DFT results

| formula | symmetry | system | theory | cell volume per atom [Å3/atom] |
|---|---|---|---|---|
| Au2 Ni1 Sr1 | R3m, No. 160 | - | PBEsol | 21.8 |
| Cu1 Ni3 | C2/m, No. 12 | - | MACE-MPA-0 (machine-learned potential) | 11.1 |
| Ag1 As1 Ga3 P1 Se2 | Pm, No. 6 | 2:2 superlattice | PBEsol | 22.8 |
| SrNi2Ge | Pmmn | - | PBEsol | 18.7 |